OsRuP4 (osmium ruthenium phosphide) in P2/m; PET-MAD-S 1.6 (machine-learned potential); G_Hill: 142.5 GPa; Young's modulus (Voigt–Reuss–Hill average): 327.4 GPa; polycrystalline Poisson's ratio ν (Hill average): 0.149; longitudinal wave velocity of the polycrystalline aggregate: 6.653 km/s; shear sound speed (polycrystalline): 4.274 km/s; Debye temperature Θ_D from the average sound velocity: 570.0 K
BaTaRuAs2 (barium tantalum ruthenium arsenide) in I-4m2; PBEsol+DMFT; largest long-lived d-shell local moment in the paramagnetic state: 0.141 Bohr magnetons; max. instantaneous d moment: 1.517 Bohr magnetons; mass enhancement m*/m: 1.099